compound & case & functional & average N–Ga bond length (4 bonds of the defect N, 64-site supercell, single k-point) [Å] \\
\hline
gallium monoarsenide (GaAs) & point defect N_{As}, defect charge 0, local symmetry Td & HSE06 at r2SCAN's lattice & 2.076 \\